Calculated properties

When Cs₂BaCd₂S₄ (No. 12) is calculated with SevenNet-0 (machine-learned potential) (remark: without LO-TO splitting), the top optical phonon is 261 cm⁻¹.

We ran PET-OMAD-S+D3(BJ) (machine-learned potential) on C₆H₂₁GaN₃P (No. 9) (remark: without LO-TO splitting) and found that its top optical phonon is 3039 cm⁻¹.

We ran HSE06 on Pd₂AuCuSn₄ (No. 164) (remark: without LO-TO splitting) and found that its top optical phonon is 208 cm⁻¹.

We ran PBEsol on Ba2GaO3Br (P4/nmm) (remark: without LO-TO splitting) and found that its top optical phonon is 588 cm⁻¹.

When Pd3Co3Pt2Ni2 (P4mm) is calculated with MACE-MPA-0 (machine-learned potential) (remark: without LO-TO splitting), the top optical phonon is 218 cm⁻¹.

When Co₂NiSn (No. 123) (with the lattice vectors of Pd₂NiSn) is calculated with PBEsol (remark: without LO-TO splitting), the top optical phonon is 182 cm⁻¹.

We ran r²SCAN+rVV10 on carbon diselenide (CSe₂) (No. 205) (at a pressure of 3 GPa) (remark: without LO-TO splitting) and found that its top optical phonon is 1316 cm⁻¹.

When CsNa2P (Fm-3m) is calculated with PBEsol (remark: without LO-TO splitting), the top optical phonon is 141 cm⁻¹.

When Ti₂MnCoSb₂ (No. 160) is calculated with SevenNet-0 (machine-learned potential) (remark: without LO-TO splitting), the top optical phonon is 217 cm⁻¹.

When In₄B₃N₆P (No. 160) is calculated with PET-OMat-S (machine-learned potential) (remark: without LO-TO splitting), the top optical phonon is 1199 cm⁻¹.

When C₁₀H₁₀Cl₂HgN₆O₂ (No. 2) (at a pressure of 6 GPa) is calculated with PET-OMAD-S+D3(BJ) (machine-learned potential) (remark: without LO-TO splitting), the top optical phonon is 3269 cm⁻¹.

When FeHf₂Si₂ (No. 127) is calculated with PET-OMat-S (machine-learned potential) (remark: without LO-TO splitting), the top optical phonon is 440 cm⁻¹.